Calculated properties

## tetragonal Fe2B(211) (space group I4/mcm)
r2SCAN results
γ_surf: 2.64 J m-2

## SmMgAu4Al5 (space group I-4m2)
PBEsol results
volume: 19.2 Å3/atom

## BaHf5Sn3 (space group Cmcm)
r2SCAN results
D_calc: 9.63 g cm⁻³
E_hull (compound itself excluded from the hull): 101 meV atom⁻¹
atomization energy per atom: 5.20 eV atom⁻¹
N(E_F): 0.59 per eV per atom

## CsCoO2 (space group I-42d)
HSE06 results
calculated minimum direct energy gap: 2.91 eV
D_calc: 5.21 g cm⁻³